rhombohedral Hf₅Ga₂N₃ [R-3m], neutral Vac_Hf defect (site 1 of 3), 40-atom supercell, elemental reference states
functional: PBEsol
formation enthalpy: 3.13 eV

triclinic SnHfSe₃ [P-1], Ta_Hf defect, 1-in-6 replacement
functional: PET-OMat-S (machine-learned potential)
remark: doubtful: it includes the strain energy of another functional's geometry
substitutional energy: 2.20 eV

Zn₂SiO₄-V, Ga_Si defect, 1-in-4 replacement
functional: PBEsol+D3(BJ)
remark: doubtful: it includes the strain energy of another functional's geometry
substitutional energy: 4.10 eV

BaScAu [P4/nmm], (100) surface, 14.5 Å film
functional: rev-vdW-DF2
workfunction: 2.67 eV

monoclinic Ga₃AlP₂Sb₂ [Pm], neutral P_Sb defect (next to 4 Ga), 32-atom supercell
functional: evGW0@r2SCAN
computed widest DOS gap near the Fermi level EF: 0.719 eV
computed HOMO-LUMO gap: 0.719 eV

monoclinic In₃Ga₂P₄Sb [Cm], (010) slab, t_film = 8.2 Å
functional: TM
ionization energy: 5.17 eV

monoclinic Pt₃NiAl₂ [C2/m], Ir_Pt defect (next to 6 Al, 2 Ni and 4 Pt), 1-in-18 replacement
functional: PBEsol
substitutional energy: 0.55 eV

BaGaAlTe4 [P4/nbm], (100) surface, 16.8 Å film
functional: HSE06
mean NN distance: 2.764 Å
film thickness measured between the outermost atomic centers: 15.83 Å
separation of the closest pair of atoms: 2.620 Å

trigonal LaAuAs [P3m1], neutral As_Au defect, 27-atom supercell
functional: r2SCAN
average outward breathing displacement of the defect's nearest neighbours: 0.162 Å

orthorhombic Ti₄FeNi [Cmmm], (100) slab, t_film = 8.4 Å
functional: PBEsol
electronic density of states near the Fermi level (within about 0.2 eV): 1.084 states/eV per atom

monoclinic Au₅Zn₂ [C2/c], (110) slab, t_film = 9.1 Å
functional: r2SCAN+SOC
electronic density of states near the Fermi level (within about 0.2 eV): 0.296 states/eV per atom

trigonal Zn₄S₂SeTe [P3m1], neutral Vac_S defect (site 1 of 2), 32-atom supercell
functional: HSE06
remark: doubtful
computed widest DOS gap near the Fermi level EF: 0.706 eV